Simulation summary

crystal  space group  functional  shear modulus G [GPa]  Young's modulus of elasticity [GPa]  ν  calculated density [g cm⁻³]  bulk modulus of elasticity [GPa]  A^U
Co3O5B  Pbam, No. 55  r2SCAN+U  77.4  204  0.32  5.36  186  1.0